Calculated properties

Experiment gives unstrained MnB2 (AlB2 type, P6/mmm) a saturation moment per atom of 0.0633 μB. mTASK gives manganese diboride (P6/mmm, no. 191) (ε = +2.4% along [0001], all other strain components zero) a magnetic moment of 0.00 Bohr magnetons per atom.